Calculated properties

At the optB88-vdW//rev-vdW-DF2 level, CH3CH(CH3)CH3 adsorbed on Al-terminated NiAl(100) (remark: the same calculation in rev-vdW-DF2 missed its lab check) shows an adsorption energy (negative if bound) of -0.45 eV and a formation energy (against CH4(g) and H2(g)) of 1.45 eV.

According to r²SCAN+rVV10//rev-vdW-DF2, chd adsorbed on Ir(111) precovered with 2.5 Me-amd per nm² (1.61 nm² cell, Me-amd: N,N'-dimethylacetamidinate, chd: 1,3-cyclohexadiene) (remark: the same calculation in rev-vdW-DF2 missed its lab check on clean surfaces) has an adsorption energy (negative if bound) of -2.09 eV.